Computed values

hydroxylated (1̄11) face of monoclinic-phase ZrO₂ bearing 4.5 bridging OH groups per square nanometer, C atom (in C12H29N3Ta; bonded to N and 3 C) of the adsorbed product of the step O-H* + Ta(NtBu)(NEt2)3 → O-Ta(NtBu)(NEt2)2* + HNEt2, surface coverage 0.75 nm⁻² | r2SCAN ΔSCF on r2SCAN+rVV10 geometries (remark: its lab check passed, but had no case like this; the product may have lower forms) | core-level C 1s binding energy (from the vacuum level of the adsorbate-free surface, calibrated to one measured line) 290.29 eV